r2SCAN+rVV10 run on amorphous HfO2 with 6.7 OH per nm², tricarbonyl(trimethylenemethane)ruthenium adsorbed on a full inhibitor layer of butanethiol (bound by BuSH + OH* → C4H9S* + H2O; 3.3 per nm²), less one molecule per cell,, 1.19 nm² cell (remark: one patch of a glass that a learned potential made) finished: Bader charge of the adsorbate = -0.02 e